Computed values

When an erbium dopant on a strontium site (Er_Sr) in cubic TiSrO3 (#221) is calculated with HSE06 (remark: a further charge may be stable; this method missed its lab check), the highest stable charge q is 1 e and the minimum stable charge state is 0.00 e. We ran r²SCAN+rVV10 on the band of the bend of OH bonded to two Hf (the 3rd highest in wavenumber of 4 such; 4 modes per cell) at the reacting site after the step O-H* + HfCl4 → O-HfCl3* + HCl on hydroxylated monoclinic HfO2(001), with 7.6 bridging OH per nm² (1.1 nm² cell) (remark: not checked against measurements; the product may have lower forms) and found that its IR intensity per cell with the field normal to the surface is 13 km/mol. When the gas-phase dissociation BMe2(tBu)⁺ → BMe2 + tBu⁺ is calculated with ωB97M-V//ωB97X-D3(BJ) (remark: not checked against measurements), the dissociation energy at 0 K is 1.94 eV. We ran harmonic transition-state theory on RPBE//rev-vdW-DF2 on the reaction AlH(CH3)2F* → AlH(CH3)2* + F* on Al/Ru-terminated RuAl(110) (remark: the barrier may be too low, as DFT didn't follow the whole path) and found that its log10 k_f(200 °C) in s⁻¹ is 4.9, its log10 k_f(300 °C) in s⁻¹ is 6.4, its log10 k_f(400 °C) in s⁻¹ is 7.4 and its lg(k_rev/s⁻¹) at 300 °C, site-normalised, unit coverages is 5.6.